ωB97M-V//r2SCAN+rVV10 gives the reaction O-H* + MoO2Cl2 → O-MoO2Cl* + HCl at a full inhibitor layer of benzenethiol (bound by PhSH + OH* → C6H5S* + H2O; 2.7 per nm²), less one molecule per cell, on OH-terminated amorphous Al2O3 (7.2 OH nm⁻²) (1.11 nm² periodic slab model) (remark: not checked against measurements; one patch of a glass that a learned potential made; the slab has a lower form) a transition-state energy (relative to the separated reactants) of 0.08 eV, an activation barrier (from the adsorbed state) of 1.34 eV, a reaction energy (from the separated reactants to the adsorbed products) of -0.34 eV and a reaction energy (from the separated reactants to the separated products) of -0.14 eV.

optB88-vdW//r2SCAN+rVV10 predicts that the reaction HfI4 → HfI4* (between the inhibitors) at a full inhibitor layer of ethanol (bound by EtOH → C2H5O* + ½ H2; 5.7 per nm²), less one molecule per cell, on clean (0001) facet of Ru (1.57 nm² periodic slab model) (remark: not checked against measurements; the inhibitors move aside, over an unknown barrier; the top may be a constrained point on the way into the layer) has a transition-state energy (relative to the separated reactants) of -0.65 eV.

optB88-vdW//r2SCAN+rVV10 gives the reaction O-H* + HfCl4 → O-HfCl3* + HCl at a full inhibitor layer of trimethoxy(phenyl)silane (bound by SiPh(OMe)3 + H* → SiC8H11O2* + CH4O; 2.5 per nm²), less one molecule per cell, on OH-terminated amorphous HfO2 (6.7 OH nm⁻²) (1.19 nm² periodic slab model) (remark: not checked against measurements; one patch of a glass that a learned potential made; the reference layer relaxed to a lower form) a transition-state energy (relative to the separated reactants) of -0.73 eV, an activation barrier (from the adsorbed state) of 1.74 eV, a shift of the transition-state energy by the inhibitor (inhibited less uninhibited surface, each at its best site) of 0.76 eV, a reaction energy (from the separated reactants to the adsorbed products) of -1.74 eV and a reaction energy (from the separated reactants to the separated products) of -1.26 eV.

r2SCAN+rVV10 predicts that the reaction N-H* + Ru(dmpd)2 → N-Ru(dmpd)* + Hdmpd (Ru(dmpd)2 = bis(2,4-dimethylpentadienyl)ruthenium) at a full inhibitor layer of acetic acid (bound by AcOH + NH2* → C2H3O2* + NH3; 4.3 per nm²), less one molecule per cell, on a-Si3N4 slab terminated by NH2 (4.3 nm⁻²) and NH (4.3 nm⁻²) (1.16 nm² periodic slab model) (remark: not checked against measurements; a spectator ligand has slipped on or left its metal; its edge-sharing tetrahedra may be unusually reactive; one patch of a glass that a learned potential made; the slab has a lower form) has a transition-state energy (relative to the separated reactants) of 2.19 eV, an activation barrier (from the adsorbed state) of 3.08 eV, a shift of the transition-state energy by the inhibitor (inhibited less uninhibited surface, each at its best site) of 1.90 eV and a reaction energy (from the separated reactants to the adsorbed products) of 1.16 eV.